First-principles data

r2SCAN+SOC predicts that Cd<sub>3</sub>ZnTe<sub>4</sub> in R3m has a hole mass (harmonic mean over directions) of 0.176 m_e.

MVS predicts that Co<sub>2</sub>WSi<sub>3</sub> in P-4m2 has a hole mass (harmonic mean over directions) of 0.445 m_e.

LDA gives Tl2HSBr in P21/m a hole mass (harmonic mean over directions) of 0.826 m_e.

rVV10 gives Ga2TeSH2 in P1 a hole mass (harmonic mean over directions) of 2.786 m_e and a highest zone-centre vibration of the computed cell of 4268 cm⁻¹.

r2SCAN predicts that Rb<sub>2</sub>NaAsBr<sub>2</sub>Cl<sub>4</sub> in I4/mmm (remark: doubtful) has a hole mass (harmonic mean over directions) of 2.401 m_e.

rMGGAC predicts that Cs<sub>2</sub>SnCl<sub>5</sub>Br in I4mm (remark: doubtful) has a hole mass (harmonic mean over directions) of 1.631 m_e.

PBEsol predicts that RbKZnO<sub>2</sub> in I4mm has a hole mass (harmonic mean over directions) of 2.128 m_e, a shear modulus (Hill average) of 13.09 GPa, a Young's modulus (Hill average) of 34.39 GPa, an elastic constant C11 of 40.77 GPa and an elastic constant C12 of 17.77 GPa.

r2SCAN gives CuScGeS4 in I-4 (remark: doubtful) a hole mass (harmonic mean over directions) of 2.620 m_e.

MS0 gives Zn<sub>4</sub>SSe<sub>2</sub>Te in Amm2 a hole mass (harmonic mean over directions) of 0.261 m_e.

mBJ predicts that RbPbIrH<sub>6</sub> in P3m1 (remark: doubtful) has a hole mass (harmonic mean over directions) of 4.572 m_e.

PBEsol gives MgHgS<sub>2</sub> in Pmc2<sub>1</sub> a hole mass (harmonic mean over directions) of 0.466 m_e, a shear modulus (Hill average) of 16.37 GPa, a Young's modulus (Hill average) of 44.92 GPa, an energy relative to the R-3m structure of -35.74 meV/atom and a Poisson's ratio (Hill average) of 0.372.

r2SCAN+D3(BJ) gives Sc<sub>3</sub>AsSe<sub>3</sub>Te<sub>3</sub> in R3m a hole mass (harmonic mean over directions) of 0.512 m_e.

r2SCAN predicts that MgLuNO in P4/mmm has a hole mass (harmonic mean over directions) of 0.304 m_e.

r2SCAN+SOC gives RbZnAuS<sub>2</sub> in Cmme (remark: doubtful) a hole mass (harmonic mean over directions) of 0.408 m_e.

r2SCAN predicts that HfPdPb in F-43m has a hole mass (harmonic mean over directions) of 0.383 m_e.

PBEsol predicts that Ca3AsF3 in P21/m (remark: doubtful) has a hole mass (harmonic mean over directions) of 0.802 m_e.

PBEsol gives TaNbP2O10 in Amm2 a hole mass (harmonic mean over directions) of 1.760 m_e, a shear modulus (Hill average) of 40.24 GPa, a Young's modulus (Hill average) of 109.0 GPa, a Poisson's ratio (Hill average) of 0.354 and a longitudinal speed of sound in a polycrystal of 6.398 km/s.

MVS predicts that thallium hafnium bromide in C2/m has a hole mass (harmonic mean over directions) of 1.701 m_e.

PBEsol gives NaSr<sub>2</sub>InI<sub>4</sub>Br<sub>2</sub> in P1 a hole mass (harmonic mean over directions) of 3.184 m_e, a shear modulus (Hill average) of 4.47 GPa, a Young's modulus (Hill average) of 12.31 GPa, a highest zone-centre vibration of the computed cell of 156.9 cm⁻¹, an energy of mixing from NaSr2InBr6 and NaSr2InI6 in the R3 structure of 6.600 meV/atom and a Poisson's ratio (Hill average) of 0.377.

v2-sregTM gives Ag<sub>4</sub>Ge<sub>2</sub>S<sub>4</sub>TeSe in Cm (remark: doubtful) a hole mass (harmonic mean over directions) of 0.274 m_e.

r2SCAN+rVV10 predicts that Rb<sub>2</sub>MnCl<sub>5</sub>Br in I4mm (remark: doubtful) has a hole mass (harmonic mean over directions) of 1.163 m_e.

r2SCAN+D3(BJ) gives ScSbO<sub>4</sub> in P2<sub>1</sub>/c a hole mass (harmonic mean over directions) of 1.831 m_e.

r2SCAN gives Ba2IrH5 in I4mm (remark: doubtful) a hole mass (harmonic mean over directions) of 2.622 m_e.

OFR2 predicts that RbK2Cu3As2 in R-3m has a hole mass (harmonic mean over directions) of 0.750 m_e.